Co24Mn5 in I-43m
functional: r²SCAN
remark: metallic, and in good metals electrons carry most of the heat
ratio of bulk modulus to shear modulus: 2.78
longitudinal wave velocity: 5.78 km s⁻¹
speed of sound (transverse waves): 2.85 km s⁻¹
average speed of sound: 3.20 km s⁻¹
characteristic Debye temperature Θ: 424 K
glass limit of κ_lat: 1.3 W/m-K

O13V6 in Fmmm
functional: r2SCAN+U
remark: metallic, and in good metals electrons carry most of the heat
ratio of bulk modulus to shear modulus: 2.69
longitudinal wave velocity: 8.27 km s⁻¹
speed of sound (transverse waves): 4.12 km s⁻¹
average speed of sound: 4.62 km s⁻¹
characteristic Debye temperature Θ: 612 K
glass limit of κ_lat: 1.8 W/m-K

H2LiO3P in Pna21
functional: r²SCAN
ratio of bulk modulus to shear modulus: 1.91
longitudinal wave velocity: 5.06 km s⁻¹
speed of sound (transverse waves): 2.81 km s⁻¹
average speed of sound: 3.13 km s⁻¹
characteristic Debye temperature Θ: 429 K
glass limit of κ_lat: 1.3 W/m-K

Br2Cl4Rb2W in I4/mmm
functional: r2SCAN+U+rVV10
ratio of bulk modulus to shear modulus: 1.83
longitudinal wave velocity: 2.70 km s⁻¹
speed of sound (transverse waves): 1.52 km s⁻¹
average speed of sound: 1.69 km s⁻¹
characteristic Debye temperature Θ: 164 K
glass limit of κ_lat: 0.34 W/m-K

HfCoRu2B in P4/mmm
functional: r²SCAN
remark: metallic, and in good metals electrons carry most of the heat
ratio of bulk modulus to shear modulus: 1.73
longitudinal wave velocity: 5.98 km s⁻¹
speed of sound (transverse waves): 3.42 km s⁻¹
average speed of sound: 3.80 km s⁻¹
characteristic Debye temperature Θ: 481 K
glass limit of κ_lat: 1.3 W/m-K

Co2Rh2IrPt2 in C2/m
functional: r²SCAN
remark: metallic, and in good metals electrons carry most of the heat
ratio of bulk modulus to shear modulus: 2.34
longitudinal wave velocity: 4.97 km s⁻¹
speed of sound (transverse waves): 2.59 km s⁻¹
average speed of sound: 2.90 km s⁻¹
characteristic Debye temperature Θ: 361 K
glass limit of κ_lat: 0.99 W/m-K

Cr3NiS6 in R-3
functional: r²SCAN
remark: metallic, and in good metals electrons carry most of the heat
ratio of bulk modulus to shear modulus: 1.82
longitudinal wave velocity: 5.51 km s⁻¹
speed of sound (transverse waves): 3.10 km s⁻¹
average speed of sound: 3.45 km s⁻¹
characteristic Debye temperature Θ: 401 K
glass limit of κ_lat: 0.99 W/m-K

C2H9CoNO7P2 in P-1
functional: r2SCAN+U+rVV10
ratio of bulk modulus to shear modulus: 1.80
longitudinal wave velocity: 5.48 km s⁻¹
speed of sound (transverse waves): 3.10 km s⁻¹
average speed of sound: 3.44 km s⁻¹
characteristic Debye temperature Θ: 498 K
glass limit of κ_lat: 1.5 W/m-K